[LAK on r²SCAN geometries] In-Ga-O in the amorphous phase (In:Ga at. ratio 3:1), O atom (bonded to 4 In; 3.21 Å from the defect) at an O vacancy (charge 0; the missing O was bonded to 4 In; nearest metals In at 1.9 Å, In at 2.1 Å, In at 2.3 Å, In at 3.0 Å and Ga at 3.2 Å) (remark: such values missed their lab check; a learned potential made the glass; it may ionize in a larger cell): oxygen-17 quadrupolar coupling C_Q = 2.28 MHz
[LAK on r²SCAN geometries] a-InGaZnO4, O atom (bonded to 2 Ga and 1 Zn; 3.66 Å from the defect) at interstitial H (charge -1; as a hydroxyl; nearest metals Zn at 2.3 Å, In at 2.4 Å, Zn at 2.4 Å, Zn at 2.5 Å and Zn at 2.8 Å) (remark: such values missed their lab check; a learned potential made the glass; it may ionize in a larger cell; metals trap two of the electrons, and in HSE06 such forms are almost never as stable as charge +1; includes a lasting rearrangement of the glass): oxygen-17 quadrupolar coupling C_Q = 4.48 MHz
[HSE06 on r²SCAN geometries] amorphous In-Ga-Zn oxide (In:Ga:Zn = 2:1:1), O atom (bonded to 2 In and 1 Ga; 3.17 Å from the defect) at an O vacancy (charge +2; the missing O was bonded to 2 In and 2 Zn; nearest metals Zn at 1.8 Å, Zn at 2.1 Å, In at 2.3 Å, In at 2.7 Å and Ga at 3.3 Å) (remark: such values missed their lab check; a learned potential made the glass; includes a lasting rearrangement of the glass): oxygen-17 quadrupolar coupling C_Q = 4.55 MHz
[LAK on r²SCAN geometries] a-Ga2O3, O atom (bonded to 3 Ga; 3.72 Å from the defect) at an O vacancy (charge +2; the missing O was bonded to 3 Ga; nearest metals Ga at 2.4 Å, Ga at 2.4 Å, Ga at 3.0 Å, Ga at 3.2 Å and Ga at 3.5 Å) (remark: such values missed their lab check; a learned potential made the glass; includes a lasting rearrangement of the glass): oxygen-17 quadrupolar coupling C_Q = 5.01 MHz
[DFT (r2SCAN)] amorphous 3:1:1 indium-gallium-zinc oxide, O atom (bonded to 3 In and 1 Zn at 2.01 to 2.28 Å), defect-free, quenched sample 3 (remark: such values missed their lab check; a learned potential made the glass): oxygen-17 quadrupolar coupling C_Q = -2.99 MHz, asymmetry ηQ of the quadrupole coupling tensor = 0.73
[HSE06 on r²SCAN geometries] In-Zn-O in the amorphous phase (In:Zn at. ratio 1:1), O atom (bonded to 2 In and 2 Zn; 3.85 Å from the defect) at interstitial H (charge -1; as H on metal; nearest metals Zn at 1.7 Å, In at 1.8 Å, Zn at 2.5 Å, In at 2.8 Å and Zn at 3.3 Å) (remark: such values missed their lab check; a learned potential made the glass; usually not the lowest form at this charge): oxygen-17 quadrupolar coupling C_Q = -2.76 MHz
[DFT (r2SCAN)] amorphous In-Ga-Zn oxide (In:Ga:Zn = 2:1:3), O atom (bonded to 1 In and 2 Zn; 2.94 Å from the defect) at interstitial H (charge -1; as H on metal; nearest metals Ga at 1.7 Å, Zn at 2.0 Å, Zn at 2.4 Å, Zn at 2.8 Å and Zn at 3.2 Å) (remark: such values missed their lab check; a learned potential made the glass; usually not the lowest form at this charge): oxygen-17 quadrupolar coupling C_Q = 4.49 MHz, asymmetry ηQ of the quadrupole coupling tensor = 0.25
[DFT (r2SCAN)] In-Zn-O in the amorphous phase (In:Zn at. ratio 5:1), O atom (bonded to 1 In and 2 Zn; 1.65 Å from the defect) at interstitial H (charge +1; as a hydroxyl; nearest metals Zn at 2.2 Å, In at 2.5 Å, In at 2.5 Å, Zn at 2.7 Å and In at 2.8 Å) (remark: such values missed their lab check; a learned potential made the glass): oxygen-17 quadrupolar coupling C_Q = -3.75 MHz, asymmetry ηQ of the quadrupole coupling tensor = 0.62
[DFT (r2SCAN)] amorphous 4:2:3 indium-gallium-zinc oxide, O atom (neighbours Ga at 1.92 Å (which has 3 O), Ga at 1.92 Å (4 O), Zn at 1.99 Å (4 O), In at 2.36 Å (6 O); 2.85 Å from the defect) at an O vacancy holding one H (charge -1; as H on metal; the missing O was bonded to 1 In, 1 Ga and 2 Zn; nearest metals Ga at 1.7 Å, Zn at 2.1 Å, In at 2.5 Å, Zn at 2.9 Å and Zn at 3.5 Å) (remark: such values missed their lab check; a learned potential made the glass; it may ionize in a larger cell; metals trap two of the electrons, and in HSE06 such forms are almost never as stable as charge +1): oxygen-17 quadrupolar coupling C_Q = 4.33 MHz, asymmetry ηQ of the quadrupole coupling tensor = 0.74
[LAK on r²SCAN geometries] amorphous 1:3:2 indium-gallium-zinc oxide, O atom (bonded to 2 Ga and 1 Zn at 1.79 to 2.08 Å), defect-free, quenched sample 1 (remark: such values missed their lab check; a learned potential made the glass): oxygen-17 quadrupolar coupling C_Q = 4.41 MHz
[DFT (r2SCAN)] amorphous Ga-Zn oxide (Ga:Zn = 2:1), O atom (bonded to 3 Ga and 1 Zn; 3.63 Å from the defect) at interstitial H (charge +1; as a hydroxyl; nearest metals Zn at 2.2 Å, Zn at 2.4 Å, Zn at 2.5 Å, Ga at 2.7 Å and Zn at 2.9 Å) (remark: such values missed their lab check; a learned potential made the glass): oxygen-17 quadrupolar coupling C_Q = -3.37 MHz, asymmetry ηQ of the quadrupole coupling tensor = 0.75
[LAK on r²SCAN geometries] amorphous 3:2:1 indium-gallium-zinc oxide, O atom (of a hydroxyl; neighbours Ga at 1.89 Å (which has 3 O), In at 2.13 Å (6 O); H at 1.008 Å; 1.01 Å from the defect) at an O vacancy holding two H (charge +2; as one H on metal and a hydroxyl; the missing O was bonded to 2 In, 1 Ga and 1 Zn; nearest metals Ga at 1.9 Å, Zn at 2.4 Å, In at 2.7 Å, In at 3.0 Å and In at 3.7 Å) (remark: such values missed their lab check; a learned potential made the glass): oxygen-17 quadrupolar coupling C_Q = 5.13 MHz, asymmetry ηQ of the quadrupole coupling tensor = 0.74
[DFT (r2SCAN)] amorphous 4:1:1 indium-gallium-zinc oxide, O atom (bonded to 3 In and 1 Ga; to 2 In and 1 Ga without the defect; 3.72 Å from the defect) at interstitial H (charge +1; as a hydroxyl; nearest metals In at 2.7 Å, In at 2.8 Å, In at 2.9 Å, In at 3.0 Å and In at 3.1 Å) (remark: such values missed their lab check; a learned potential made the glass; includes a lasting rearrangement of the glass): oxygen-17 quadrupolar coupling C_Q = 3.40 MHz, asymmetry ηQ of the quadrupole coupling tensor = 0.43
[DFT (r2SCAN)] amorphous 1:4:1 indium-gallium-zinc oxide, O atom (bonded to 1 In and 2 Ga at 1.90 to 2.20 Å), defect-free, quenched sample 1 (remark: such values missed their lab check; a learned potential made the glass): oxygen-17 quadrupolar coupling C_Q = 5.66 MHz, asymmetry ηQ of the quadrupole coupling tensor = 0.37
[HSE06 on r²SCAN geometries] Ga-Zn-O in the amorphous phase (Ga:Zn at. ratio 5:1), O atom (bonded to 4 Ga; 3.13 Å from the defect) at interstitial H (charge +1; as a hydroxyl; nearest metals Ga at 2.5 Å, Zn at 2.6 Å, Ga at 2.8 Å, Ga at 3.4 Å and Zn at 3.5 Å) (remark: such values missed their lab check; a learned potential made the glass; includes a lasting rearrangement of the glass): oxygen-17 quadrupolar coupling C_Q = -1.32 MHz
[LAK on r²SCAN geometries] amorphous 1:1:4 indium-gallium-zinc oxide, O atom (bonded to 1 In and 3 Zn; 3.44 Å from the defect) at interstitial H (charge +1; as a hydroxyl; nearest metals Ga at 2.5 Å, Zn at 2.5 Å, Zn at 2.5 Å, Zn at 2.6 Å and Zn at 2.9 Å) (remark: such values missed their lab check; a learned potential made the glass): oxygen-17 quadrupolar coupling C_Q = -1.84 MHz